According to HSE06-D3(BJ) on r2SCAN+rVV10 geometries, an antiparallel bilayer of MoSi2N4 in AbBcBbA CbBaBbC stacking (atomic planes listed from the bottom, A/B/C for anions and a/b/c for cations) (remark: not checked against measurements; sensitive to the layer spacing, which this method didn't relax) has an energy relative to AbBcBbA BaAcAaB stacking of 56.76 meV per unit cell.
At the HSE06-D3(BJ) on r2SCAN+rVV10 geometries level, an antiparallel bilayer of WSi2N4 on MoSi2N4 in AbBcBbA CbBaBbC stacking (sites lettered from the bottom, anions in capitals, strained to a common lattice) (remark: not checked against measurements; sensitive to the layer spacing, which this method didn't relax) shows an energy relative to AbBcBbA BaAcAaB stacking of 59.81 meV per unit cell.
At the optB86b-vdW level, an antiparallel bilayer of WSi2N4 in AbBcBbA CbBaBbC stacking (atomic planes listed from the bottom, A/B/C for anions and a/b/c for cations) (remark: not checked against measurements; sensitive to the choice of valence shells) shows an energy relative to AbBcBbA BaAcAaB stacking of 38.99 meV per unit cell and a van der Waals gap (distance between facing atomic planes) of 3.115 angstrom.